First-principles data

Formula, Space group, Theory, E_f [eV/atom]
B1 Li3 S3, "Pnma, orthorhombic", r2SCAN, -1.18
La1 Na1 Se4, "P4/nbm, tetragonal", r2SCAN+rVV10, -1.35
Ga1 Sn1 Ti4, "P-6m2, hexagonal", r2SCAN, -0.40
NiSb2O6, P42/mnm, r2SCAN+U, -1.62
Pd5Pt2, C2/m, r2SCAN+rVV10, -0.02
Cu3 K1 Te2, "C2/m, monoclinic", r2SCAN+rVV10, -0.38
Gd2 Li1 O6 Ru1, "P21/c, monoclinic", r2SCAN, -2.69
Ba1 Ca1 Cu2 O4, "P4/mmm, tetragonal", r2SCAN+U, -1.95
NbRh7, Fm-3m, r2SCAN, -0.26
MgSnO3, Pnma, HSE06, -2.06
Hf4 N1, "Pm-3m, cubic", r2SCAN, -0.76
Ag1 As1 Cu2 Te4, "I-42m, tetragonal", r2SCAN+rVV10, -0.02
NdNiGa2, Cmmm, r2SCAN+rVV10, -0.69
Cd1 Mg1 O4 Zn2, "I-42m, tetragonal", r2SCAN, -1.81
BiSbTe3, R-3m, rev-vdW-DF2, -0.17
ZnInON, Pca21, r2SCAN, -0.83
LiAlS2, I-42d, r2SCAN, -1.47
Ga1 N2 Sc1, "Pna21, orthorhombic", r2SCAN, -1.23
Co1 Ga2 Zn1, "P42/mnm, tetragonal", r2SCAN, -0.17
As3 Sb1 Te6, "P21/m, monoclinic", r2SCAN+rVV10, -0.01
Cu2WO5, C2/m, r2SCAN+U, -1.45
Ca3AgSn3, Imm2, r2SCAN, -0.59
Au8 S6 Sn1, "Pna21, orthorhombic", r2SCAN, -0.09
O3 V1 Y1, "Pnma, orthorhombic", HSEsol, -3.36